Relaxed structures from a DFT study of the aqueous cleavage of the Si-O bond of SiH3-OH by water (helped by H3PO4); 3 further explicit waters

They can include metastable forms and fragments. Learned potentials proposed many of the starting structures.

The reactants' complex (15 H, 9 O, 1 P and 1 Si atoms, singlet), relaxed in B3LYP-D4 in a continuum of water:
26
pbc="F F F"
Si 2.591 -1.74 1.417
O 1.498 -1.353 0.227
O -0.114 -2.907 -1.427
O -2.044 -1.189 -1.211
P -1.533 0.195 -0.682
O -2.857 0.99 -0.498
O -0.759 0.927 -1.839
O -0.692 0.072 0.555
O 1.698 0.129 -2.108
O -0.292 2.426 1.919
O -2.592 3.217 0.722
H 1.94 -2.538 2.486
H 3.171 -0.512 2.014
H 3.651 -2.537 0.76
H 0.691 -0.802 0.451
H 0.564 -2.504 -0.838
H -0.319 -3.769 -1.032
H -1.318 -1.902 -1.307
H -2.768 1.909 -0.035
H 0.216 0.649 -1.955
H 1.814 -0.423 -1.3
H 2.343 0.849 -2.021
H -0.36 1.534 1.502
H -0.374 2.27 2.872
H -1.743 3.059 1.215
H -2.41 3.951 0.115

The products' complex (15 H, 9 O, 1 P and 1 Si atoms, singlet), relaxed in B3LYP-D4 in a continuum of water:
26
pbc="F F F"
Si 1.787 -1.993 2.536
O -2.398 -0.488 -2.369
O -4.167 1.203 -1.21
O -1.987 2.281 0.059
P -0.772 1.429 0.089
O 0.496 2.271 0.437
O -0.956 0.29 1.162
O -0.425 0.728 -1.283
O 2.845 1.229 0.342
O 0.854 -1.613 1.212
O 1.878 -0.876 -1.129
H 0.869 -1.991 3.696
H 2.857 -0.981 2.726
H 2.408 -3.33 2.37
H -3.15 0.055 -2.009
H -3.44 1.676 -0.735
H -4.547 1.859 -1.814
H -1.197 0.199 -1.715
H 2.71 0.417 -0.198
H -0.255 -0.434 1.191
H -2.532 -1.383 -2.019
H 1.419 1.823 0.426
H 1.296 -1.478 0.329
H 1.091 -0.376 -1.435
H 3.15 0.917 1.208
H 2.167 -1.433 -1.867

An intermediate (15 H, 9 O, 1 P and 1 Si atoms, singlet), relaxed in B3LYP-D4 in a continuum of water:
26
pbc="F F F"
Si 1.019 2.267 -0.174
O 0.55 2.629 1.691
O -1.989 -0.964 1.254
O -0.574 -2.499 -2.863
P -0.326 -1.142 -2.029
O -1.638 -0.832 -1.374
O 0.801 -1.484 -0.961
O 0.273 -0.108 -2.953
O 1.312 1.979 -2.039
O -0.646 0.706 2.908
O 0.025 -2.798 1.188
H -0.378 1.858 -0.369
H 1.454 3.668 -0.3
H 2.023 1.267 0.231
H 0.092 1.862 2.196
H -1.913 -0.87 0.262
H -2.924 -1.137 1.443
H 0.193 -2.784 -3.389
H -0.013 0.122 3.354
H 0.507 -2.037 -0.172
H 0.904 1.1 -2.442
H 2.218 2.076 -2.378
H -1.149 0.119 2.284
H 1.255 2.972 2.266
H -0.793 -2.269 1.356
H -0.283 -3.7 1.009
